DFT results

β-InSe, scheme: MBD-FI, parts: layers | HSE06+TS (on r2SCAN+rVV10's structures) | E_exf (HSE06+TS) 18.1 meV Å⁻²